Computed values

Task: estimate the LAK with a full core hole on r2SCAN geometries result for an O atom (neighbours Zn at 1.85 Å (which has 4 O), Zn at 1.92 Å (5 O), Zn at 2.07 Å (4 O), In at 2.13 Å (5 O)) in InGaZnO4 (amorphous, quench rate = 3 K/ps) (pristine, quenched model 6, 1 eV broadening, energies calibrated against the measured ZnO peak) (remark: such values missed their lab check; a learned potential made the glass).
Answer: X-ray absorption onset E_onset at the O K edge (0.25 Mb criterion) 532.05 eV, absorption-weighted mean photon energy ⟨E⟩ at the O K edge from 528 to 548 eV 538.74 eV, O K-edge NEXAFS peak position (1st of 3) 533.4 eV, energy of the 2nd of 3 peaks in the O K-edge XANES 535.2 eV and E_peak (O K-edge absorption, peak 3 of 3) 537.5 eV

Q: What does r2SCAN with a full core hole give for an O atom (neighbours In at 2.19 Å (which has 5 O), In at 2.21 Å (5 O), In at 2.23 Å (6 O), In at 2.34 Å (5 O)) in amorphous indium-zinc oxide (5:1 In:Zn) (pristine, quenched model 4, 1 eV broadening, energies calibrated against the measured ZnO peak) (remark: such values missed their lab check; a learned potential made the glass)?
A: The X-ray absorption onset E_onset at the O K edge (0.25 Mb criterion) is 531.23 eV, the absorption-weighted mean photon energy ⟨E⟩ at the O K edge from 528 to 548 eV is 538.11 eV, the O K-edge NEXAFS peak position (1st of 2) is 532.9 eV and the energy of the 2nd of 2 peaks in the O K-edge XANES is 536.7 eV.

Q: What does r2SCAN with half a core hole give for an O atom (of a hydroxyl; neighbours Ga at 1.86 Å (which has 5 O), Ga at 1.94 Å (5 O); H at 0.997 Å; 1.0 Å from the defect) at interstitial H (charge +1; as a hydroxyl; nearest metals Ga at 2.3 Å, Ga at 2.3 Å, Ga at 2.5 Å, Ga at 3.3 Å and Ga at 3.3 Å) in amorphous Ga-Zn oxide (Ga:Zn = 5:1) (1 eV broadening, energy scale calibrated to ZnO's measured peak) (remark: such values missed their lab check; a learned potential made the glass)?
A: The X-ray absorption onset E_onset at the O K edge (0.25 Mb criterion) is 534.36 eV, the absorption-weighted mean photon energy ⟨E⟩ at the O K edge from 528 to 548 eV is 540.96 eV, the O K-edge NEXAFS peak position (1st of 3) is 536.1 eV, the energy of the 2nd of 3 peaks in the O K-edge XANES is 542.2 eV and the E_peak (O K-edge absorption, peak 3 of 3) is 546.3 eV.

Task: estimate the r2SCAN with half a core hole result for an O atom (neighbours In at 2.00 Å (which has 4 O), In at 2.08 Å (5 O), In at 2.11 Å (5 O)) in amorphous In-Zn oxide (In:Zn = 2:1) (defect-free, quenched sample 7, 1 eV broadening, energy scale calibrated to ZnO's measured peak) (remark: such values missed their lab check; a learned potential made the glass).
Answer: X-ray absorption onset E_onset at the O K edge (0.25 Mb criterion) 530.74 eV, absorption-weighted mean photon energy ⟨E⟩ at the O K edge from 528 to 548 eV 538.47 eV, O K-edge NEXAFS peak position (1st of 3) 532.2 eV, energy of the 2nd of 3 peaks in the O K-edge XANES 536.7 eV and E_peak (O K-edge absorption, peak 3 of 3) 544.4 eV